Calculations on a C atom (in C8H17CoN2; bonded to 3 H and C; C-C 1.50 Å) of the adsorbed product of the step O-H* + Co(iPr-amd)2 → O-Co(iPr-amd)* + HiPr-amd (iPr-amd = N,N'-diisopropylacetamidinato) on low-cristobalite SiO2 (101) facet terminated by single silanols at 4.9/nm² (areal coverage of 0.61 per square nanometer) with r2SCAN+rVV10 (remark: the product may have lower forms) yield a bond distance R(C–H) of 1.09 Å and a height h above the top non-H atom of the adsorbate-free slab of 4.1 Å.
With r2SCAN+rVV10, we obtain for a C atom (bonded to 3 H and C; C-C 1.53 Å; one of 2 alike) of intact adsorbed AlEt3 on (0001) face of beta-Si3N4 bearing 6.0 OH and 6.0 NH species per square nanometre (areal coverage of 0.67 per square nanometer) (remark: the surface is metastable, as it has a lower form) a bond distance R(C–H) of 1.09 Å and a height h above the top non-H atom of the adsorbate-free slab of 3.7 Å.
With r2SCAN+rVV10, we obtain for a C atom (bonded to 3 H and Pt; one of 2 alike) of intact adsorbed Pt(MeCp)Me3 on bare monoclinic HfO2(-111) (coverage 0.76 per nm²) a bond distance R(C–H) of 1.09 Å, a bond distance R(C–Pt) of 2.07 Å and a height h above the top non-H atom of the adsorbate-free slab of 3.5 Å.
Calculations on a C atom (bonded to 2 H and 2 F) of intact adsorbed CH2F2 on bare TiN(100) (coverage 0.86 per nm²) with r2SCAN+rVV10 yield a bond distance R(C–H) of 1.09 Å, a bond distance R(C–F) of 1.37 Å and a height h above the top non-H atom of the adsorbate-free slab of 2.9 Å.